{"compound": "CdGaPSe", "space_group": "R3m, rhombohedral", "method": "HISS", "computed band gap [eV]": 2.01}
{"compound": "Ti3Sn", "space_group": "Pm-3m, cubic", "system": "uniaxially strained by +0.5% along [111]", "method": "PET-MAD-S 1.6 (machine-learned potential)", "remark": "without LO-TO splitting", "top zone-centre optical mode [1/cm]": 254}
{"compound": "Zn2Si", "space_group": "Fm-3m, cubic", "method": "LDA", "near-Fermi-level density of states (DOS, window half-width ≈ 0.2 eV) [states/eV per atom]": 0.218, "Fermi velocity averaged over the Fermi surface [10⁵ m/s]": 10.21, "shear modulus (VRH average) [GPa]": 23.24, "Young's modulus (Voigt–Reuss–Hill average) [GPa]": 64.15, "C11 [GPa]": 110.9, "C12 [GPa]": 78.61}
{"compound": "H2AlCoO4", "space_group": "Cm", "method": "r²SCAN", "remark": "doubtful", "me* [m_0]": 0.83}
{"compound": "RuIrGa2", "space_group": "P4/mmm, tetragonal", "method": "GGA-PBEsol", "C13 [GPa]": 172.7, "C33 [GPa]": 364.4, "C44 [GPa]": 105.4, "directionally averaged bare plasma frequency [eV]": 6.459, "intraband plasma energy for polarisation parallel to the basal plane [eV]": 6.522, "intraband plasma energy for polarisation parallel to the c axis [eV]": 6.330}
{"compound": "Sr2SiO4", "space_group": "Fddd, orthorhombic", "method": "DD-r2SCANH", "computed direct gap Eg,dir [eV]": 7.805}
{"compound": "Ba2BiNbO6", "space_group": "R-3, rhombohedral", "method": "r²SCAN", "unit-cell edge length a [Å]": 6.095, "unit-cell edge length c [Å]": 14.71, "crystal density [g/cm^3]": 7.079, "average nearest-neighbor distance [Å]": 2.178}
{"compound": "BaCaOSe", "space_group": "P63mc, hexagonal", "system": "in the unit cell of BaCaOS", "method": "HSE", "computed direct gap Eg,dir [eV]": 4.140}
{"compound": "Mg2CdPt3Zn2", "space_group": "Immm, orthorhombic", "method": "SevenNet-0 (machine-learned potential)", "shear modulus (VRH average) [GPa]": 25.87, "Young's modulus (Voigt–Reuss–Hill average) [GPa]": 72.13, "ν (Hill average)": 0.394, "longitudinal sound velocity vl (polycrystalline) [km/s]": 3.611, "vt (polycrystal) [km/s]": 1.510, "elastic Debye temperature θD [K]": 201.6}
{"compound": "CdPb3SSeTe2", "space_group": "Cm, monoclinic", "method": "HSE", "cell volume per atom [Å³/atom]": 31.9}
{"compound": "Pb6HgSe7", "space_group": "I4/mmm", "method": "SevenNet-0 (machine-learned potential)", "shear modulus (VRH average) [GPa]": 18.92, "Young's modulus (Voigt–Reuss–Hill average) [GPa]": 48.83, "C11 [GPa]": 61.30, "C12 [GPa]": 39.98, "C13 [GPa]": 13.67, "C33 [GPa]": 92.06}
{"compound": "CaBr3", "space_group": "P-1", "method": "r2SCAN+SOC", "cell volume per atom [Å³/atom]": 33.3}